First-principles data

## ScPd4Au in Cmmm
PET-OMAD-S (machine-learned potential) results
remark: without LO-TO splitting
top zone-centre optical mode: 214 1/cm

## NiGe4 in P4/nbm
DFT-PBEsol results
remark: without LO-TO splitting
top zone-centre optical mode: 222 1/cm

## Ba4AsBr5 in Immm
DFT-PBEsol results
remark: without LO-TO splitting
top zone-centre optical mode: 137 1/cm

## CrAsSe in P213
DFT-PBEsol results
remark: without LO-TO splitting
top zone-centre optical mode: 273 1/cm

## Hf3CoGa3 in C2/m
DFT-PBEsol results
remark: without LO-TO splitting
top zone-centre optical mode: 288 1/cm

## CaMgCu in P21/c
DFT-PBEsol results
remark: without LO-TO splitting
top zone-centre optical mode: 239 1/cm

## WRh3 in Pmmn
SevenNet-l3i5 (machine-learned potential) results
remark: without LO-TO splitting
top zone-centre optical mode: 217 1/cm

## ZrRh5Al4 in P4/mmm
SevenNet-0 (machine-learned potential) results
remark: without LO-TO splitting
top zone-centre optical mode: 370 1/cm

## KAcSeTe in R3m
DFT-PBEsol results
remark: without LO-TO splitting
top zone-centre optical mode: 137 1/cm

## YHfSb in P4/nmm
PET-OMat-S (machine-learned potential) results
remark: without LO-TO splitting
top zone-centre optical mode: 169 1/cm

## ScNbO4 (scandium orthoniobate) in C2/m
MACE-MPA-0 (machine-learned potential) results
remark: without LO-TO splitting
top zone-centre optical mode: 839 1/cm

## FeCoNi in Pnma
DFT (r2SCAN) results
remark: without LO-TO splitting
top zone-centre optical mode: 278 1/cm

## Co2Ag3Cu in P3m1
EAM (force field) results
remark: without LO-TO splitting
top zone-centre optical mode: 252 1/cm

## Zr2Pd2AlSb in I-42d
DFT-PBEsol results
remark: without LO-TO splitting
top zone-centre optical mode: 293 1/cm

## Ti5V7 in P-3m1
PET-OMat-S (machine-learned potential) results
remark: without LO-TO splitting
top zone-centre optical mode: 311 1/cm

## LiAgSO4 in I-4
DFT-PBEsol results
remark: without LO-TO splitting
top zone-centre optical mode: 1042 1/cm